ωB97X-D3(BJ) predicts that gaseous YCl2(NHtBu)⁻ (doublet, anion of: (tert-butylamido)dichloroyttrium) has a q_Hirshfeld(Y) of 0.17 e, a Hirshfeld charge q(Cl) per atom of -0.40 e, a Hirshfeld charge on the t-butylamido ligand of -0.37 e, a Hirshfeld spin population ρ_spin(Y) of 0.93, a Hirshfeld spin population per Cl atom of 0.02 and a Hirshfeld spin population of the NHtBu ligand of 0.04.